Q: What does a collision-limit estimate on CCSD(T)//PBE0-D3(BJ) give for the gas-phase reaction Ga(NH2)(NMe2)2 → Ga(NMe2)2 + NH2 (remark: not checked against measurements)?
A: The log10 of the upper-bound first-order rate constant (s⁻¹) in the high-pressure limit at 200 °C is -22.7, the log10 of the upper-bound first-order rate constant (s⁻¹) in the high-pressure limit at 300 °C is -15.6 and the log10 of the upper-bound first-order rate constant (s⁻¹) in the high-pressure limit at 400 °C is -10.6.

Task: estimate the r2SCAN-D4/SMD//B3LYP-D4 result for the aqueous etch step in which H2O, aided by the H2PO4⁻ ion, breaks the Si-O bond of the SiO2 model cluster Si(OH)F2-OSiH3 (with 3 extra explicit water molecules and 1 M etchant, via an associative route) (remark: this method missed its lab check; in ωB97M-V/SMD it lies below a neighboring minimum, so is no barrier from that side).
Answer: Gibbs free energy of TS3 (H transfer) relative to the separated reactants at 25 °C 21.5 kJ/mol